Relaxed structures from a DFT study of La on Hf's site next to a vacancy of O in HfZrO4 (Pc)

They can include metastable forms and reference structures, such as a clean host or a free molecule. Learned potentials proposed many of the starting structures, and made any amorphous part.

A periodic cell (Hf23LaO95Zr24, charge +1), relaxed in HSE06:
143
Lattice="-5.2703 -10.0914 5.0721 -5.2277 5.0457 -10.1443 5.2845 -5.0457 -10.1443" pbc="T T T"
Zr -0.053 -1.067 -17.949
O -1.467 -4.96 -16.554
O -1.347 -0.188 -16.454
O -3.129 -2.844 -15.974
Hf -2.436 -6.25 -15.214
La 0.072 -3.711 -15.187
Hf -2.626 -1.096 -15.109
O -3.826 -5.232 -13.953
O -1.277 -4.986 -13.862
O -3.859 -0.126 -13.885
O -1.24 0.202 -13.943
O -1.721 -2.288 -13.644
O -4.416 -2.789 -13.493
O -4.521 -7.926 -13.44
O -1.892 -7.291 -13.417
O 0.81 -2.8 -13.151
Zr -2.749 -8.907 -12.672
Zr -5.386 -6.254 -12.683
Zr -2.748 -3.9 -12.688
Zr -0.121 -6.245 -12.649
Zr 2.51 -3.852 -12.636
Zr -0.141 -1.134 -12.617
Zr -2.769 1.243 -12.629
O -4.057 -10.301 -11.432
O -1.376 -9.898 -11.413
O -4 -5.241 -11.414
O 1.247 -5.241 -11.358
O -1.376 -4.85 -11.372
O 3.883 -4.862 -11.392
O -4.026 -0.174 -11.391
O -1.404 0.185 -11.388
O -3.33 -7.921 -10.858
O -5.991 -7.343 -10.917
O -0.701 -7.239 -10.853
O -3.322 -2.839 -10.922
O -5.954 -2.211 -10.897
O 1.976 -2.888 -10.751
O -0.709 -2.176 -10.849
O -3.331 2.198 -10.83
Hf 0.203 -8.923 -10.154
Hf -2.383 -11.251 -10.138
Hf -5.055 -8.949 -10.12
Hf -2.425 -6.225 -10.132
Hf 2.809 -6.221 -10.132
Hf -5.043 -3.873 -10.145
Hf 0.203 -3.861 -10.127
Hf -2.452 -1.171 -10.12
Hf -5.077 1.172 -10.128
O -3.829 -10.292 -8.886
O -1.181 -9.884 -8.873
O -3.803 -5.223 -8.882
O -6.422 -4.882 -8.901
O -1.177 -4.863 -8.863
O 4.055 -4.786 -8.894
O -3.819 -0.147 -8.89
O -6.446 0.171 -8.893
O -1.178 0.179 -8.874
O 1.454 -5.235 -8.828
O -4.545 -7.929 -8.351
O -4.52 -2.861 -8.36
O -7.147 -2.203 -8.374
O -1.883 -12.264 -8.348
O 0.724 -7.91 -8.346
O -7.171 -7.197 -8.322
O -1.917 -7.215 -8.319
O 3.4 -7.219 -8.317
O 0.728 -2.886 -8.282
O -1.907 -2.175 -8.332
O -4.585 2.168 -8.246
Zr 2.472 -8.924 -7.663
Zr -0.142 -11.269 -7.615
Zr -2.765 -8.911 -7.601
Zr -5.378 -6.221 -7.612
Zr -0.147 -6.224 -7.605
Zr -8.014 -3.872 -7.634
Zr -2.767 -3.858 -7.588
Zr 2.467 -3.854 -7.574
Zr -5.387 -1.183 -7.591
Zr -0.146 -1.168 -7.6
Zr -2.756 1.183 -7.598
O -9.265 -5.226 -6.356
O -6.632 -4.853 -6.353
O -3.944 -0.253 -6.376
O -4.022 -10.265 -6.316
O 1.2 -10.238 -6.342
O -1.408 -9.9 -6.332
O -4.023 -5.234 -6.336
O 1.174 -5.201 -6.291
O -1.409 -4.862 -6.32
O -1.368 0.218 -6.326
O -3.274 2.291 -5.871
O -0.707 -12.26 -5.803
O -3.33 -7.898 -5.799
O -5.961 -7.246 -5.82
O -0.663 -7.232 -5.793
O -8.598 -2.856 -5.832
O -3.321 -2.876 -5.765
O -5.958 -2.192 -5.786
O -0.718 -2.158 -5.792
O 1.938 -2.908 -5.749
Hf 0.192 -13.929 -5.13
Hf -2.444 -11.262 -5.054
Hf 0.189 -8.925 -5.072
Hf -7.659 -6.213 -5.095
Hf -2.441 -6.224 -5.068
Hf -5.065 -3.869 -5.066
Hf -2.475 -1.138 -5.064
Hf -5.066 -8.905 -5.049
Hf 0.122 -3.821 -5.049
O -9.084 -5.219 -3.856
O -3.821 -10.272 -3.797
O -1.175 -9.901 -3.808
O -3.822 -5.242 -3.811
O -6.452 -4.879 -3.817
O -1.213 -4.866 -3.794
O -1.2 0.187 -3.802
O -3.823 -0.182 -3.745
O -4.535 -7.917 -3.264
O -7.165 -7.227 -3.3
O -1.897 -7.244 -3.275
O -1.938 -12.251 -3.232
O -4.556 -2.886 -3.245
O 0.693 -2.843 -3.245
O -1.923 -2.18 -3.25
Zr -2.771 -8.92 -2.521
Zr -5.403 -6.23 -2.538
Zr -0.175 -6.226 -2.511
Zr -2.786 -3.864 -2.538
Zr -0.167 -1.163 -2.526
O -4.021 -10.299 -1.259
O -1.391 -9.942 -1.263
O -4.03 -5.229 -1.271
O -1.409 -4.858 -1.257
O -3.337 -7.923 -0.729
O -5.931 -7.207 -0.712
O -3.342 -2.861 -0.705
O -0.708 -2.154 -0.67
Hf -2.458 -11.274 0
Hf -5.082 -8.919 0.004
Hf -2.457 -6.236 -0.004
O -3.834 -10.273 1.249
O -3.855 -5.251 1.247
O -4.561 -7.922 1.813

A periodic cell (Hf23LaO95Zr24, net moment 1 μB), relaxed in HSE06:
143
Lattice="-5.2703 -10.0914 5.0721 -5.2277 5.0457 -10.1443 5.2845 -5.0457 -10.1443" pbc="T T T"
Zr -0.101 -1.177 -17.753
O -1.382 -4.859 -16.47
O -1.356 0.185 -16.488
O -0.674 -2.198 -15.958
Hf -2.429 -6.218 -15.198
Hf 0.218 -3.861 -15.197
Hf -2.391 -1.174 -15.225
O -3.807 -5.21 -13.974
O -3.797 -0.187 -13.972
O -1.162 0.161 -13.956
O -1.164 -4.868 -13.95
O -4.514 -7.914 -13.417
O -1.903 -7.215 -13.399
O -4.561 -2.889 -13.354
O 0.747 -2.872 -13.407
O -1.872 -2.189 -13.441
Zr -2.754 -8.902 -12.659
Zr -5.377 -6.229 -12.664
Zr -0.131 -6.215 -12.669
Zr -2.752 -3.866 -12.677
Zr 2.512 -3.87 -12.67
Zr -0.117 -1.187 -12.677
Zr -2.759 1.17 -12.672
O -3.93 -5.306 -11.456
O -4.009 -10.283 -11.405
O -1.387 -9.908 -11.396
O 1.262 -5.241 -11.404
O 3.892 -4.87 -11.407
O -1.354 -4.829 -11.399
O -4.047 -0.182 -11.409
O -1.375 0.194 -11.409
O -3.238 -2.758 -10.956
O -5.943 -7.247 -10.856
O -0.702 -7.214 -10.863
O 1.95 -2.871 -10.871
O -3.323 2.184 -10.858
O -3.306 -7.927 -10.833
O -0.639 -2.155 -10.85
Hf -2.422 -11.268 -10.139
Hf -5.051 -8.919 -10.134
Hf 0.165 -8.882 -10.135
Hf -2.459 -6.186 -10.14
Hf 2.832 -6.221 -10.147
Hf 0.203 -3.87 -10.141
La -5.215 -3.69 -10.14
Hf -2.392 -1.156 -10.137
Hf -5.056 1.167 -10.132
O -3.799 -10.286 -8.878
O -1.179 -9.916 -8.873
O 1.451 -5.23 -8.888
O -1.178 -4.865 -8.877
O 4.086 -4.875 -8.892
O -3.817 -0.187 -8.878
O -6.475 0.194 -8.881
O -1.176 0.204 -8.869
O -3.792 -5.245 -8.811
O -6.552 -4.987 -8.789
O -7.031 -2.275 -8.527
O -1.89 -12.28 -8.342
O -4.54 -7.935 -8.315
O 0.713 -7.91 -8.325
O -7.161 -7.298 -8.342
O -1.902 -7.232 -8.326
O 3.342 -7.206 -8.327
O 0.725 -2.877 -8.329
O -1.885 -2.178 -8.348
O -4.542 2.167 -8.335
O -4.461 -2.807 -8.082
Zr -0.143 -11.276 -7.595
Zr -2.764 -8.91 -7.606
Zr 2.479 -8.873 -7.58
Zr -5.39 -6.243 -7.584
Zr -0.149 -6.222 -7.603
Zr -8.017 -3.892 -7.618
Zr -2.761 -3.862 -7.571
Zr 2.496 -3.873 -7.624
Zr -0.143 -1.184 -7.608
Zr -5.405 -1.139 -7.56
Zr -2.764 1.182 -7.598
O -4.014 -10.274 -6.339
O 1.226 -10.268 -6.337
O -1.391 -9.908 -6.334
O -9.267 -5.233 -6.337
O -4.022 -5.241 -6.294
O 1.241 -5.238 -6.346
O -1.383 -4.869 -6.328
O -6.643 -4.848 -6.301
O -4.02 -0.178 -6.315
O -1.407 0.185 -6.33
O -0.701 -12.289 -5.812
O -3.329 -7.908 -5.778
O 1.916 -7.9 -5.775
O -5.964 -7.234 -5.776
O -0.705 -7.219 -5.766
O 1.913 -2.87 -5.818
O -8.587 -2.844 -5.829
O -5.974 -2.172 -5.777
O -0.705 -2.183 -5.794
O -3.327 2.19 -5.79
O -3.29 -2.895 -5.676
Hf 0.197 -13.961 -5.071
Hf -2.439 -11.276 -5.074
Hf -5.066 -8.921 -5.077
Hf 0.174 -8.919 -5.062
Hf -7.695 -6.218 -5.061
Hf -2.456 -6.215 -5.064
Hf -5.071 -3.861 -5.061
Hf 0.187 -3.866 -5.102
Hf -2.44 -1.173 -5.054
O -3.834 -10.292 -3.817
O -1.204 -9.913 -3.819
O -9.075 -5.223 -3.806
O -3.832 -5.234 -3.776
O -6.453 -4.858 -3.791
O -1.223 -4.814 -3.826
O -3.821 -0.18 -3.798
O -1.184 0.191 -3.808
O -1.91 -12.295 -3.298
O -4.556 -7.915 -3.266
O 0.699 -2.88 -3.28
O -7.188 -7.213 -3.248
O -1.912 -7.207 -3.245
O -4.565 -2.875 -3.227
O -1.932 -2.149 -3.226
Zr -2.798 -8.919 -2.568
Zr -0.145 -6.161 -2.63
Zr -5.417 -6.222 -2.536
Zr -2.798 -3.85 -2.53
Zr -0.152 -1.193 -2.534
O -4.077 -10.249 -1.263
O -1.522 -10.023 -1.335
O -1.427 -4.96 -1.273
O -4.074 -5.21 -1.242
O -3.232 -7.897 -0.733
O -5.946 -7.232 -0.721
O -3.342 -2.877 -0.695
O -0.728 -2.219 -0.73
Hf -2.482 -11.306 0.012
Hf -5.081 -8.92 0.002
Hf -2.56 -6.138 0.025
O -3.871 -10.288 1.265
O -3.852 -5.21 1.291
O -4.504 -7.883 1.772

A periodic cell (Hf23LaO95Zr24, charge -1), relaxed in HSE06:
143
Lattice="-5.2703 -10.0914 5.0721 -5.2277 5.0457 -10.1443 5.2845 -5.0457 -10.1443" pbc="T T T"
Zr -0.161 -1.158 -17.768
O -1.487 -4.998 -16.543
O -1.386 0.206 -16.503
O -3.238 -2.865 -15.928
Hf -2.446 -6.27 -15.195
La 0.045 -3.686 -15.221
Hf -2.429 -1.126 -15.248
O -3.834 -5.248 -13.948
O -1.287 -4.991 -13.855
O -3.8 -0.176 -13.938
O -1.205 0.212 -13.948
O -1.794 -2.267 -13.554
O -4.533 -7.921 -13.419
O -1.888 -7.306 -13.412
O -4.488 -2.861 -13.416
O 0.807 -2.816 -13.151
Zr -2.763 -8.938 -12.675
Zr -5.38 -6.237 -12.671
Zr -0.12 -6.247 -12.659
Zr -2.75 -3.891 -12.686
Zr -0.139 -1.142 -12.657
Zr -2.765 1.194 -12.672
Zr 2.509 -3.866 -12.649
O -4.022 -10.262 -11.411
O -1.366 -9.897 -11.407
O -3.999 -5.23 -11.403
O 1.245 -5.237 -11.373
O -1.374 -4.852 -11.37
O 3.892 -4.869 -11.408
O -4.009 -0.18 -11.41
O -1.392 0.188 -11.401
O -3.322 -7.902 -10.859
O -3.313 -2.849 -10.882
O -5.936 -2.19 -10.876
O -5.939 -7.236 -10.848
O -0.69 -7.233 -10.841
O -0.701 -2.17 -10.85
O -3.324 2.187 -10.848
O 1.983 -2.902 -10.744
Hf 2.817 -6.208 -10.15
Hf -2.399 -11.246 -10.142
Hf -5.056 -8.935 -10.143
Hf 0.212 -8.922 -10.141
Hf -2.428 -6.221 -10.133
Hf -5.048 -3.867 -10.14
Hf 0.194 -3.861 -10.141
Hf -2.437 -1.172 -10.129
Hf -5.063 1.176 -10.132
O -3.811 -10.271 -8.876
O -1.174 -9.892 -8.867
O -3.806 -5.225 -8.875
O 1.424 -5.238 -8.865
O -6.426 -4.872 -8.885
O -1.187 -4.855 -8.862
O 4.033 -4.82 -8.899
O -3.819 -0.172 -8.905
O -6.438 0.179 -8.885
O -1.177 0.175 -8.878
O 3.326 -7.199 -8.352
O -7.151 -2.208 -8.369
O -1.888 -12.27 -8.347
O -4.541 -7.926 -8.329
O 0.708 -7.918 -8.329
O -7.175 -7.206 -8.323
O -1.92 -7.213 -8.319
O -4.531 -2.874 -8.334
O 0.694 -2.871 -8.31
O -1.922 -2.168 -8.322
O -4.579 2.149 -8.282
Zr -0.14 -11.278 -7.603
Zr -2.765 -8.91 -7.598
Zr 2.484 -8.899 -7.609
Zr -5.39 -6.232 -7.609
Zr -0.144 -6.221 -7.61
Zr -8.017 -3.875 -7.62
Zr -2.767 -3.859 -7.587
Zr 2.468 -3.852 -7.625
Zr -5.392 -1.185 -7.589
Zr -0.145 -1.173 -7.591
Zr -2.771 1.178 -7.606
O -3.94 -0.272 -6.387
O -4.021 -10.276 -6.32
O 1.186 -10.26 -6.326
O -1.409 -9.91 -6.328
O -9.274 -5.245 -6.349
O -4.02 -5.243 -6.332
O 1.221 -5.218 -6.333
O -6.644 -4.865 -6.338
O -1.393 -4.865 -6.326
O -1.366 0.214 -6.328
O -3.235 2.277 -5.883
O -0.703 -12.282 -5.789
O -3.325 -7.907 -5.784
O -5.953 -7.244 -5.807
O -0.684 -7.234 -5.792
O -8.602 -2.876 -5.818
O -3.317 -2.89 -5.757
O 1.92 -2.858 -5.783
O -5.957 -2.211 -5.781
O -0.714 -2.177 -5.789
Hf 0.186 -13.978 -5.083
Hf -2.439 -11.27 -5.054
Hf -5.068 -8.915 -5.059
Hf 0.183 -8.921 -5.065
Hf -7.684 -6.223 -5.074
Hf -2.433 -6.223 -5.068
Hf -5.064 -3.88 -5.061
Hf 0.176 -3.856 -5.069
Hf -2.469 -1.146 -5.07
O -3.822 -10.273 -3.8
O -1.193 -9.901 -3.804
O -9.064 -5.218 -3.834
O -3.809 -5.242 -3.802
O -6.435 -4.893 -3.808
O -1.189 -4.869 -3.806
O -1.186 0.178 -3.81
O -3.792 -0.217 -3.731
O -4.538 -7.921 -3.263
O -7.156 -7.237 -3.291
O -1.907 -7.23 -3.268
O 0.705 -2.866 -3.265
O -1.913 -2.189 -3.255
O -1.933 -12.232 -3.221
O -4.553 -2.894 -3.244
Zr -2.772 -8.914 -2.529
Zr -5.397 -6.235 -2.53
Zr -0.143 -6.226 -2.534
Zr -2.774 -3.864 -2.533
Zr -0.159 -1.182 -2.538
O -4.023 -10.279 -1.262
O -1.395 -9.906 -1.259
O -4.022 -5.23 -1.262
O -1.4 -4.862 -1.262
O -3.331 -7.91 -0.727
O -5.92 -7.199 -0.703
O -3.347 -2.859 -0.716
O -0.723 -2.181 -0.712
Hf -2.449 -11.27 -0.002
Hf -5.079 -8.913 0.002
Hf -2.447 -6.224 0.003
O -3.831 -10.272 1.254
O -3.837 -5.239 1.264
O -4.558 -7.921 1.813

A periodic cell (Hf23LaO95Zr24, charge +1), relaxed in DD-r2SCAN (20.5% exact exchange):
143
Lattice="-5.2573 -10.0683 5.0593 -5.2122 5.0342 -10.1186 5.2723 -5.0342 -10.1186" pbc="T T T"
Zr -0.052 -1.068 -17.903
O -1.458 -4.954 -16.514
O -1.331 -0.183 -16.404
O -3.107 -2.844 -15.918
Hf -2.428 -6.235 -15.174
La 0.062 -3.682 -15.158
Hf -2.617 -1.09 -15.068
O -3.82 -5.229 -13.917
O -1.243 0.21 -13.906
O -1.277 -4.965 -13.834
O -3.854 -0.133 -13.85
O -1.72 -2.271 -13.595
O -4.514 -7.921 -13.391
O -1.893 -7.261 -13.367
O -4.409 -2.792 -13.447
O 0.794 -2.811 -13.094
Zr -2.738 -3.893 -12.653
Zr -2.736 -8.89 -12.639
Zr -5.367 -6.239 -12.649
Zr -0.116 -6.225 -12.621
Zr 2.506 -3.847 -12.604
Zr -0.137 -1.13 -12.578
Zr -2.759 1.239 -12.593
O -4.033 -10.291 -11.4
O -1.36 -9.872 -11.381
O -3.979 -5.235 -11.381
O 3.884 -4.847 -11.36
O -4.005 -0.177 -11.358
O -1.391 0.187 -11.355
O 1.255 -5.234 -11.329
O -1.361 -4.836 -11.344
O -5.97 -7.325 -10.875
O -3.308 -2.837 -10.879
O -5.932 -2.203 -10.855
O -3.316 -7.912 -10.813
O -0.692 -7.218 -10.811
O -0.701 -2.165 -10.799
O -3.316 2.187 -10.782
O 1.978 -2.887 -10.707
Hf -2.373 -11.222 -10.11
Hf -5.041 -8.936 -10.094
Hf 0.204 -8.904 -10.126
Hf -2.416 -6.211 -10.106
Hf 2.803 -6.204 -10.105
Hf -5.029 -3.869 -10.116
Hf 0.205 -3.855 -10.101
Hf -2.445 -1.166 -10.089
Hf -5.062 1.166 -10.099
O -3.828 -10.284 -8.863
O -1.184 -9.854 -8.851
O -3.798 -5.221 -8.86
O -6.41 -4.867 -8.878
O 4.038 -4.769 -8.87
O -3.815 -0.155 -8.867
O -6.435 0.176 -8.872
O -1.181 0.186 -8.85
O 1.444 -5.23 -8.808
O -1.181 -4.845 -8.843
O -1.887 -12.224 -8.31
O -4.541 -7.927 -8.317
O 0.714 -7.904 -8.31
O -7.159 -7.169 -8.285
O -1.92 -7.188 -8.285
O 3.383 -7.194 -8.285
O -4.514 -2.867 -8.325
O -7.134 -2.19 -8.343
O -1.91 -2.159 -8.295
O 0.72 -2.891 -8.248
O -4.582 2.148 -8.198
Zr -0.139 -11.244 -7.592
Zr -2.755 -8.893 -7.58
Zr 2.467 -8.906 -7.643
Zr -5.36 -6.208 -7.59
Zr -0.145 -6.208 -7.585
Zr -7.988 -3.866 -7.612
Zr -2.756 -3.852 -7.567
Zr 2.463 -3.847 -7.552
Zr -5.37 -1.181 -7.569
Zr -0.143 -1.165 -7.577
Zr -2.743 1.177 -7.575
O -3.927 -0.256 -6.358
O -4.001 -10.246 -6.295
O 1.205 -10.218 -6.322
O -1.394 -9.873 -6.312
O -9.229 -5.22 -6.337
O -4.002 -5.226 -6.317
O 1.18 -5.193 -6.274
O -6.603 -4.84 -6.333
O -1.395 -4.847 -6.302
O -1.353 0.219 -6.307
O -0.698 -12.227 -5.768
O -3.316 -7.885 -5.769
O -5.94 -7.227 -5.789
O -0.655 -7.211 -5.763
O -8.57 -2.855 -5.802
O -5.938 -2.186 -5.756
O -0.711 -2.149 -5.759
O -3.243 2.27 -5.83
O -3.307 -2.874 -5.734
O 1.937 -2.907 -5.717
Hf 0.193 -13.901 -5.113
Hf 0.189 -8.908 -5.058
Hf -7.638 -6.197 -5.08
Hf -2.433 -6.208 -5.053
Hf -5.049 -3.863 -5.051
Hf -2.436 -11.235 -5.039
Hf -5.051 -8.888 -5.032
Hf 0.123 -3.815 -5.033
Hf -2.47 -1.133 -5.047
O -3.817 -10.256 -3.787
O -1.178 -9.871 -3.798
O -9.064 -5.214 -3.849
O -3.818 -5.239 -3.801
O -6.441 -4.86 -3.807
O -1.216 -4.848 -3.785
O -1.204 0.194 -3.793
O -3.822 -0.187 -3.739
O -7.154 -7.198 -3.275
O -1.9 -7.217 -3.254
O -1.941 -12.213 -3.209
O -4.53 -7.912 -3.241
O -4.551 -2.891 -3.224
O 0.683 -2.848 -3.221
O -1.925 -2.162 -3.224
Zr -2.761 -8.903 -2.511
Zr -5.386 -6.215 -2.529
Zr -0.173 -6.211 -2.502
Zr -2.777 -3.856 -2.529
Zr -0.164 -1.157 -2.518
O -4.001 -10.281 -1.253
O -1.378 -9.917 -1.255
O -4.01 -5.221 -1.265
O -1.395 -4.842 -1.251
O -3.323 -7.911 -0.711
O -5.906 -7.183 -0.691
O -3.327 -2.86 -0.685
O -0.698 -2.142 -0.645
Hf -2.451 -11.247 0.003
Hf -5.069 -8.901 0.007
Hf -2.45 -6.221 -0.002
O -3.832 -10.258 1.246
O -3.852 -5.248 1.244
O -4.558 -7.917 1.824

A periodic cell (Hf23LaO95Zr24, net moment 1 μB), relaxed in DD-r2SCAN (20.5% exact exchange):
143
Lattice="-5.2573 -10.0683 5.0593 -5.2122 5.0342 -10.1186 5.2723 -5.0342 -10.1186" pbc="T T T"
Zr -0.097 -1.174 -17.708
O -1.369 -4.844 -16.425
O -1.342 0.188 -16.444
O -0.667 -2.189 -15.903
Hf -2.423 -6.201 -15.157
Hf 0.219 -3.854 -15.157
Hf -2.383 -1.168 -15.185
O -3.805 -5.207 -13.94
O -1.168 -4.849 -13.916
O -3.792 -0.193 -13.939
O -1.165 0.169 -13.922
O -4.509 -7.908 -13.372
O -1.906 -7.186 -13.351
O 0.739 -2.877 -13.361
O -1.874 -2.172 -13.394
O -4.557 -2.896 -13.301
Zr -2.744 -8.883 -12.627
Zr -5.361 -6.214 -12.632
Zr -0.128 -6.2 -12.636
Zr -2.741 -3.859 -12.644
Zr 2.509 -3.863 -12.637
Zr -0.114 -1.182 -12.644
Zr -2.749 1.165 -12.64
O -3.988 -10.263 -11.375
O -1.374 -9.881 -11.367
O -3.912 -5.298 -11.426
O 1.268 -5.233 -11.373
O 3.892 -4.855 -11.376
O -1.34 -4.815 -11.369
O -4.024 -0.188 -11.377
O -1.361 0.198 -11.379
O -3.213 -2.761 -10.91
O -3.292 -7.913 -10.79
O -5.924 -7.228 -10.815
O -0.695 -7.193 -10.82
O 1.95 -2.869 -10.83
O -0.629 -2.143 -10.805
O -3.31 2.174 -10.815
Hf -2.415 -11.239 -10.114
Hf -5.037 -8.901 -10.107
Hf 0.165 -8.863 -10.109
Hf -2.453 -6.17 -10.112
Hf 2.825 -6.205 -10.12
Hf 0.203 -3.862 -10.114
La -5.209 -3.667 -10.122
Hf -2.384 -1.149 -10.111
Hf -5.042 1.162 -10.106
O -3.796 -10.27 -8.858
O -1.182 -9.885 -8.853
O 1.44 -5.226 -8.867
O 4.068 -4.857 -8.871
O -1.182 -4.846 -8.856
O -3.816 -0.199 -8.855
O -6.465 0.201 -8.859
O -3.789 -5.24 -8.792
O -6.54 -4.968 -8.774
O -1.181 0.211 -8.848
O -7.015 -2.259 -8.498
O -1.893 -12.241 -8.309
O -4.535 -7.928 -8.282
O 0.704 -7.904 -8.292
O -7.149 -7.269 -8.308
O -1.904 -7.204 -8.291
O 3.326 -7.178 -8.294
O 0.715 -2.883 -8.295
O -1.89 -2.161 -8.313
O -4.538 2.148 -8.302
O -4.463 -2.818 -8.038
Zr -0.142 -11.248 -7.575
Zr -2.755 -8.891 -7.586
Zr 2.474 -8.854 -7.56
Zr -5.374 -6.224 -7.569
Zr -0.146 -6.206 -7.584
Zr -7.995 -3.883 -7.598
Zr -2.752 -3.857 -7.551
Zr 2.491 -3.866 -7.604
Zr -0.142 -1.181 -7.587
Zr -2.755 1.178 -7.578
Zr -5.389 -1.135 -7.536
O -3.994 -10.254 -6.322
O 1.231 -10.248 -6.32
O -1.378 -9.881 -6.318
O -9.234 -5.225 -6.319
O -4.002 -5.234 -6.278
O 1.247 -5.231 -6.328
O -1.37 -4.854 -6.31
O -6.617 -4.833 -6.287
O -4 -0.181 -6.296
O -1.395 0.189 -6.312
O -0.696 -12.257 -5.784
O 1.911 -2.869 -5.789
O -8.561 -2.84 -5.801
O -0.699 -2.174 -5.763
O -3.314 2.181 -5.761
O -3.315 -7.896 -5.747
O 1.915 -7.887 -5.744
O -5.944 -7.212 -5.747
O -0.697 -7.197 -5.734
O -5.955 -2.161 -5.743
O -3.276 -2.893 -5.645
Hf 0.195 -13.932 -5.057
Hf -2.433 -11.248 -5.062
Hf -5.053 -8.902 -5.064
Hf -2.45 -6.199 -5.051
Hf 0.186 -3.861 -5.086
Hf 0.173 -8.9 -5.048
Hf -7.674 -6.202 -5.049
Hf -5.057 -3.854 -5.05
Hf -2.433 -1.168 -5.039
O -3.833 -10.278 -3.81
O -1.21 -9.883 -3.813
O -9.059 -5.219 -3.799
O -3.83 -5.229 -3.77
O -6.444 -4.839 -3.785
O -1.229 -4.796 -3.816
O -3.819 -0.187 -3.789
O -1.188 0.199 -3.8
O -1.913 -12.258 -3.28
O 0.688 -2.885 -3.259
O -4.554 -7.908 -3.246
O -7.179 -7.185 -3.228
O -1.917 -7.181 -3.226
O -4.562 -2.88 -3.207
O -1.936 -2.132 -3.204
Zr -2.794 -8.902 -2.565
Zr -0.148 -6.148 -2.619
Zr -5.403 -6.206 -2.531
Zr -2.791 -3.841 -2.525
Zr -0.15 -1.189 -2.526
O -4.061 -10.23 -1.258
O -1.517 -10.003 -1.335
O -1.416 -4.939 -1.266
O -4.056 -5.2 -1.24
O -3.217 -7.884 -0.718
O -5.927 -7.211 -0.705
O -3.33 -2.874 -0.679
O -0.723 -2.209 -0.712
Hf -2.478 -11.279 0.012
Hf -5.068 -8.901 0.002
Hf -2.554 -6.119 0.023
O -3.869 -10.271 1.26
O -3.849 -5.205 1.285
O -4.5 -7.874 1.777
